Calculated properties

Crystal & Case & Theory & Length of its Si-Si bond to the surface (before the kick) [Å] & Mean Si-Cl bond length within the group (before the kick) [Å] & pre-recoil total Bader charge of the fragment [e] \\
\hline
Si(111):H (1 H per top Si) + 2.6 HCl/nm² & recoil ejection of SiCl3 from the surface, center-of-mass impulse on SiCl3 along the outward normal, with its Si atom 0.82 Å below the highest atom and 1 Si-Si bond to the substrate, cell area 1.15 nm², T = 0 K & r²SCAN & 2.34 & 2.05 & -0.35 \\